DD-RSH-CAM with spin-orbit coupling gives cubic spinel Zn2GeO4 (space group Fd-3m) a calculated minimum direct energy gap less the fundamental gap with the dielectric-dependent range-separated hybrid DD-RSH-CAM of 0.00 eV.
DD-RSH-CAM with spin-orbit coupling predicts that GeSi2 (space group No. 119) has a calculated minimum direct energy gap less the fundamental gap with the dielectric-dependent range-separated hybrid DD-RSH-CAM of 0.08 eV.
DD-RSH-CAM with spin-orbit coupling gives HgBe5I12 (space group No. 1) a calculated minimum direct energy gap less the fundamental gap with the dielectric-dependent range-separated hybrid DD-RSH-CAM of 0.00 eV.
DD-RSH-CAM with spin-orbit coupling gives BeGaAsTe (space group Pmn21) a calculated minimum direct energy gap less the fundamental gap with the dielectric-dependent range-separated hybrid DD-RSH-CAM of 0.00 eV.
DD-RSH-CAM gives AlF3 (space group No. 227) a calculated minimum direct energy gap less the fundamental gap with the dielectric-dependent range-separated hybrid DD-RSH-CAM of 0.41 eV.
DD-RSH-CAM with spin-orbit coupling predicts that ordered BeSe0.5S0.5 (space group No. 115) has a calculated minimum direct energy gap less the fundamental gap with the dielectric-dependent range-separated hybrid DD-RSH-CAM of 0.19 eV.
DD-RSH-CAM with spin-orbit coupling gives Sr4V2O4(Se2O5)(SeO3)4 (space group No. 43) a calculated minimum direct energy gap less the fundamental gap with the dielectric-dependent range-separated hybrid DD-RSH-CAM of 0.00 eV.
DD-RSH-CAM with spin-orbit coupling gives ScRhO3 (space group R-3) a calculated minimum direct energy gap less the fundamental gap with the dielectric-dependent range-separated hybrid DD-RSH-CAM of 0.19 eV.